Calculated properties

clean AlN(000-1)-2×2 with Al adatoms, neutral Y atom on Al's site, 1.00 nm² cell | rev-vdW-DF2//r2SCAN+rVV10 (remark: r2SCAN+rVV10 missed its lab check) | E_seg (layer 6 → adatom site), negative if favorable: -3.12 eV | segregation energy from the 6th to the 2nd atomic layer, negative if favorable: -2.32 eV | segregation energy from the sixth to the fourth atomic layer, negative if favourable: -0.06 eV
AlN(000-1)-(2×2)-Al_ad, clean surface, neutral B atom on Al's site, 1.00 nm² cell | HSE06-D3(BJ)//r2SCAN+rVV10 (remark: r2SCAN+rVV10 missed its lab check) | E_seg (layer 6 → adatom site), negative if favorable: -1.76 eV | segregation energy from the 6th to the 2nd atomic layer, negative if favorable: -0.98 eV | segregation energy from the sixth to the fourth atomic layer, negative if favourable: -0.14 eV